DFT results

- B-decorated Σ11 (113)[11̄0] STGB of FCC Cu, interstitially segregated, 1.18 solute atoms per square nanometre: LAK + Landauer transport (remark: the same calculation in r2SCAN missed its lab check on pure metals' clean boundaries; may not be converged) RA_doped − RA_clean 0.0907 fΩ m², resistance-area product 0.158 fΩ m², average reflection probability R 15.1 %, conductance per area from the Landauer formula 0.9602 ×10¹⁵ S/m²
- β-Si3N4(0001) with 6.0 F and 6.0 NH per nm², after replacing 2.7 N per nm² by 3 F each, reaction N(surface) + 3 HF(g) → 3 F(surface) + NH3(g), 1.50 nm² cell: r2SCAN+rVV10 (remark: not checked against measurements; a rebuilt layer, which a real surface needn't reach; this coverage is unstable against its neighbours, or a lower structure was missed) average reaction energy from zero to this coverage -2.39 eV, incremental reaction energy, averaged from 2.0 per nm² up to this coverage -1.55 eV
- reaction Al(CH3CH(CH2)CH3)2* + TiCpCl3* → Al(CH3CH(CH2)CH3)2Cl* + TiCpCl2* on Al-terminated Al3Ti(110): harmonic transition-state theory on r2SCAN+rVV10//rev-vdW-DF2 (remark: the same calculation in rev-vdW-DF2 missed its lab check on barriers; may include the slab's own magnetism; the program warned about an electronic state) log10(k_rev/s⁻¹) at 300 °C, per site at unit coverages 3.9
- SiFN(CH3)2 adsorbed on Si-terminated IrSi(011) (axes b < a < c): rev-vdW-DF2 smallest bond length between N of the adsorbate and Si of the surface 1.96 Å, smallest bond length between Si of the adsorbate and Ir of the surface 2.32 Å, nearest-neighbor distance from adsorbate Si to surface Si 2.79 Å, C-N bond length of the adsorbed species 1.49 Å, N-Si bond length of the adsorbed species 1.91 Å, Si-F bond length of the adsorbed species 1.62 Å
- monoclinic ZrO₂ (#14), Ce replacing Zr (CeZr): HSE06 (remark: the carriers may be the host's own; a charge may not be stable; not checked against measurements) highest thermodynamically stable charge state 2 e
- B-substituted wurtzite AlN (12.5% cation-site substitution), cell and ions relaxed to zero stress, one Al₄₂B₆N₄₈ SQS cell, single ferroelectric domain: PBEsol (remark: not checked against measurements) elastic stiffness constant C11 401 GPa, elastic stiffness constant C12 142 GPa, elastic stiffness constant C13 114 GPa, elastic stiffness constant C33 378 GPa, elastic stiffness constant C44 119 GPa
- bare (0001) surface of α-Al₂O₃, surface Al atom (bonded to 6 O; 0.7 Å below the adsorbate-free surface's top heavy atom) beside the adsorbed product of the step SiMe2(NMe2)2 → SiMe2(NMe2)* + NMe2*, surface coverage 0.73 nm⁻²: PBEsol ΔSCF on r2SCAN+rVV10 geometries (remark: its lab check passed, but had no case like this; its calibration, in a metal, may not carry over; the product may have lower forms) Al 2p3/2 binding energy (referenced to the vacuum level of the adsorbate-free surface, calibrated to one measured line) 78.65 eV
- reaction SeOCl(g) + e⁻ → SeO⁺(g) + Cl(g) + 2e⁻: ωB97M-V//ωB97X-D3(BJ) (remark: not checked against measurements) thermochemical threshold at 0 K 12.28 eV
- gaseous AlCl2(SH), name: dichloro(sulfanyl)aluminium: ωB97M-V without VV10//ωB97X-D3(BJ) (remark: not checked against measurements) static isotropic electronic polarizability α_iso 10.8 Å³
- reaction Ti(N(CH3)2)2* + H* → Ti(N(CH3)2)* + HN(CH3)2* on Si/Ti-terminated Ti5Si3(0001): rev-vdW-DF2 (remark: this method puts whole depositions too far uphill; the program warned about an electronic state) surface reaction energy ΔE, each adsorbate in its own cell 1.58 eV
- amorphous TiO₂ surface with an OH density of 4.1 nm⁻², full inhibitor layer of trimethoxy(propyl)silane (bound by Si(nPr)(OMe)3 + H* → SiC5H13O2* + CH4O), surface cell area 1.46 nm², 2.0 molecules nm⁻²: r2SCAN+rVV10 (remark: this method missed its lab check on layers' densities and losses; one patch of a glass that a learned potential made; sensitive to the site) average reaction energy per molecule -0.93 eV, reaction energy of putting back the most weakly held molecule -0.71 eV
- the reaction SiBr2I2* → SiBrI2* + Br* on Si-terminated tetragonal WSi2(112): optB88-vdW//rev-vdW-DF2 (remark: the same calculation in rev-vdW-DF2 missed its lab check) Ea,app (from the gas-phase reactant) -1.21 eV
- gaseous Ni(OH)(Me-amd), name: (N,N'-dimethylacetamidinato)(hydroxo)nickel: ωB97X-D3(BJ) zero-point vibrational energy 3.937 eV
- Ge (Fd-3m), ordered alloy with Si on 1 of 2 Ge sites, neutral GeSi cell of symmetry F-43m, in shear on (111) along [11-2], other stresses relaxed: r2SCAN (remark: on a k-mesh that may miss the band edges) calculated E_LUMO − E_HOMO (shear strain = 38.5%, zero if carrier-doped by the guest) 0.00 eV
- reaction CH₂FCH=CH₂(g) + e⁻ → CHFCHCH₂⁻(g) + H(g), parent molecule: 3-fluoropropene: r2SCAN-D4//ωB97X-D3(BJ) (remark: not checked against measurements) thermochemical threshold at 0 K 2.88 eV
- (101) face of alpha-cristobalite SiO₂ carrying 4.9 hydroxyls per square nanometre as single silanols, S atom (in HHfI2S; bonded to H and Hf; accepting an H bond from O) of the adsorbed product of the step O-HfI3* + H2S → O-HfI2(SH)* + HI (earlier: HfI4 binds at O-H and loses I as HI), surface coverage 0.61 nm⁻²: PBEsol ΔSCF on r2SCAN+rVV10 geometries (remark: its lab check passed, but had no case like this; the product may have lower forms) S 2p3/2 binding energy (referenced to the vacuum level of the adsorbate-free surface, calibrated to one measured line) 167.92 eV
- zincblende GaN with 12.5% Hf and 4.17% charge-compensating vacancies on the cation sublattice, σ = 0, single SQS configuration, Ga₄₀Hf₆N₄₈: r2SCAN (remark: not checked against measurements) cell length a 4.540 Å
- ReBe2 (P63/mmc): PBEsol + Boltzmann transport (remark: the same calculation in r2SCAN missed its lab check) ρph along the a axis at 373 K 22.2 μΩ cm, phonon-limited electrical resistivity along c at 373 K 15.1 μΩ cm, orientationally averaged phonon-limited resistivity at 373 K 19.2 μΩ cm
- formation of Al(CH₃)₂ and NH₃ from AlH(CH₃)₂ and NH₂ via gas-phase abstraction: ωB97X-D3(BJ) internuclear separation of the reacting Al–H bond in the first reactant 1.59 Å, Mayer's bond order for the reacting aluminum-hydrogen bond in the first-listed reactant 0.94, Hirshfeld charge q_Al in reactant 1 0.55 e
- reaction BF* + H* → HF* + B* on Ru(0001): optB88-vdW//rev-vdW-DF2 (remark: not checked against measurements) surface reaction energy ΔE, each adsorbate in its own cell 2.11 eV
- P42/nmc Hf₀.₅Zr₀.₅O₂ containing 3.12 cation% Al, 3.12 cation% Ga and compensating vacancies on 1.56% of O sites, σ = 0, single SQS configuration, Hf₁₅Zr₁₅AlGaO₆₃: LDA (remark: not checked against measurements) calculated band gap Eg (counting any defect levels) 4.13 eV
- an O vacancy with added 2 F near the interface of amorphous HfO2 on monolayer WSe2, 2.0 Å into the amorphous HfO2 from interface 1: HSE06+D3(BJ) (remark: one site in one model; shallow levels aren't counted) charge state stable throughout the bandgap of single-layer WSe₂ 0.00 e
- P42/nmc tetragonal ZrO₂, Er on 6.25% of cation sites, compensating O vacancies on 1.56% of O sites, Zr₃₀Er₂O₆₃ SQS supercell, one configuration, matched to the polar phase's (111) plane at -2% biaxial strain, own lowest-energy orientation: r2SCAN+rVV10 (remark: not checked against measurements) direction-averaged optical permittivity 5.03
- AlN (#186), cleavage fracture on a (101̄0) plane decorated with P_N substitutional defects, wurtzite, 1.62 P atoms/nm² (1 per 4 primitive surface cells), charge-neutral supercell, cleaved across an interlayer spacing of 1.79 Å, both faces terminated by Al and N: r2SCAN (remark: on a k-mesh that may miss the band edges) calculated band gap at a rigid opening of 0.25 Å 3.79 eV, calculated band gap at a rigid opening of 0.45 Å 3.40 eV, calculated band gap at a rigid opening of 0.65 Å 3.00 eV, calculated band gap at a rigid opening of 0.9 Å 2.50 eV, calculated band gap at a rigid opening of 1.4 Å 1.74 eV, calculated band gap at a rigid opening of 2.2 Å 1.16 eV
- polar orthorhombic (Pca21) ZrO2 with Ce on 6.25% of the cation sites, clamped to the polar phase's (111) plane at -3% biaxial strain, in its own lowest orientation, one quasi-random Zr30Ce2O64 cell: LDA (remark: not checked against measurements) energy relative to the polar orthorhombic Pca2_1 film -0.5 meV per formula unit
- amorphous oxide with a metal composition of In:Ga:Zn = 2:1:2, O atom (bonded to 3 In and 1 Zn; 3.22 Å from the defect) at an O vacancy (charge +2; the missing O was bonded to 1 In and 2 Ga; nearest metals Ga at 2.6 Å, In at 2.7 Å, Ga at 2.8 Å, Zn at 3.3 Å and Ga at 3.3 Å): r2SCAN (remark: such values missed their lab check; a learned potential made the glass) C_Q(¹⁷O) 3.14 MHz, asymmetry parameter η of the electric field gradient tensor 0.71
- wurtzite-phase AlN(0001) film with top and bottom IrAl(110) electrodes shorted together, 8 cation planes thick, CsCl-type IrAl strained to fit the film, abrupt single-domain model, polarized from bottom to top, with one N moved from the film's outermost layer into the electrode at the top interface, one per 83 Å², neutral cell, planes counted from the interface that the polarization points away from: r2SCAN+rVV10 (remark: not checked against measurements; the electrode is strained by up to 5.8%) plane-resolved DOS at E = EF in cation plane no. 7 0.014 per eV per cation, plane-resolved DOS at E = EF in cation plane no. 8 0.028 per eV per cation
- pseudomorphic rhenium on iridium (111), 3-monolayer film: r2SCAN+rVV10 work function 5.37 eV, shortest adlayer–Ir(substrate) interatomic distance, first adlayer 2.66 Å, QTAIM (Bader) charge per atom of the first layer 0.27 e, absolute Hirshfeld spin moment per atom of the top layer 0.00 μ_B, surface-layer d-band centre with respect to the Fermi level -0.68 eV
- reaction NiCp(NO)(g) + AlI3(g) + 9/2 H2(g) → NiAl(s) + CpH(g) + NH3(g) + H2O(g) + 3 HI(g): ωB97M(2) with measured sublimation enthalpies and rev-vdW-DF2's formation energy of the solid (remark: the same calculation in ωB97M-V missed its lab check) ΔrH(298 K) -1.10 eV
- low-density amorphous InGaZnO₄ (5.53 g/cm³), O atom (bonded to 1 In and 2 Ga; 3.88 Å from the defect) at interstitial H (charge -1; as a hydroxyl; nearest metals In at 2.6 Å, In at 2.7 Å, In at 2.9 Å, Ga at 3.1 Å and In at 3.3 Å): r2SCAN (remark: not checked against measurements; a learned potential made the glass; metals trap two of the electrons, and in HSE06 such forms are almost never as stable as charge +1; without the cell's charged background, about 0.2 eV higher per unit of positive charge; with the core hole its sign may differ) initial-state O 1s core-level binding energy shift relative to the O average in the defect-free film 0.07 eV, initial-state O 1s core-level binding energy shift relative to the same atom in the defect-free structure -0.02 eV
- gaseous Mg(NEtMe)(OH), name: (ethylmethylamido)(hydroxo)magnesium: CCSD(T)//ωB97X-D3(BJ) (remark: not checked against measurements) vertical ionization energy 7.55 eV, adiabatic IP 7.31 eV, EA (adiabatic) 0.33 eV, VDE (anion) 0.97 eV
- diamond cubic Si (#227), Ge–vacancy pair (GeSi–VSi), total magnetization (μB): 0 for q = +2, 1 for q = +1: DD-r2SCAN (remark: such values missed their lab check) Franck–Condon energy EFC in final charge state +2, from the ground-state geometry of initial charge state +1 0.10 eV, dimensionless Huang–Rhys coupling constant S for the defect relaxing in charge state +2 from its charge +1 geometry 7.5, effective vibrational quantum ħΩ at charge +2 along the generalized coordinate Q between charge states +2 and +1 14 meV, Franck–Condon energy EFC in final charge state +1, from the ground-state geometry of initial charge state +2 0.10 eV, dimensionless Huang–Rhys coupling constant S for the defect relaxing in charge state +1 from its charge +2 geometry 7.4, effective vibrational quantum ħΩ at charge +1 along the generalized coordinate Q between charge states +2 and +1 13 meV